Co2Ni, (001) film, about 10 Å thick ({100} on the underlying cubic axes), with Rh for the outermost Co by HSE -> net magnetic moment 1.5 μB per atom
Ca2Ir3Rh (R-3m) by PET-MAD-S 1.6 (machine-learned potential) -> bulk modulus 157 GPa
Ba2LaRh (1 0 1) (P4/nmm), 8.0 Å thick by PET-MAD-S 1.6 (machine-learned potential) -> surface energy 0.5 J/m²
Ir3RhIn4 (1 0 0) (I4/mmm), 9.1 Å thick by r²SCAN -> surface energy 1.2 J/m²
Na6OTe2 (10-10) (P-3m1), 11.8 Å thick by MS0 -> ionization potential 4.7 eV
Zr8CuNiGa2 (P422) by MS-B86bl -> volume 20 Å³ per atom
Hf4Ta3C7 (C2/m) by r²SCAN -> calculated band gap 0.0 eV
BaCu2Ga5 (Immm) by r2SCAN+SOC -> density of states within about 0.2 eV of the Fermi level 0.310 states/eV per atom
WPd9Zn2 (P4/mmm) by vdW-DF-cx -> density of states within about 0.4 eV of the Fermi level 0.707 states/eV per atom
SnGe2Se2Te (1 1 0) (Cmc2_1), 11.4 Å thick by PET-MAD-S 1.6 (machine-learned potential) -> surface energy 0.1 J/m²
Ir6Zn5Ge (Cmmm), neutral antisite Ge on the Zn sublattice (GeZn) (site 3 of 3), pure-element reservoirs, 36-atom supercell by GGA-PBEsol -> formation energy -0.7 eV
Au2Ga2Sb (P6_3/mmc) by GGA-PBEsol -> density of states within about 0.2 eV of the Fermi level 0.323 states/eV per atom
Sr2UCu2S5 (C2/m), neutral Cu vacancy (VCu), pure-element reservoirs, 30-atom supercell by SevenNet-l3i5 (machine-learned potential) -> formation energy -0.1 eV
FeSn4 (1 0 1) (P4/mcc), 6.4 Å thick by PBEsol+DMFT -> calculated band gap 0.0 eV
RuRh2Co (P4/mmm), neutral antisite Rh on the Ru sublattice (RhRu), simulation box of 32 atoms by GGA-PBEsol -> density of states within about 0.4 eV of the Fermi level 1.223 states/eV per atom, spin polarisation near the Fermi level -16.27 %, largest spin moment on one atom 1.674 μB
Ca3Mg2In2, (001)-oriented slab, film thickness ~10 Å, plane indexed on the ordered lattice, Sr replacing the outermost Ca atoms by HSE -> density of states within about 0.2 eV of the Fermi level 0.500 states/eV per atom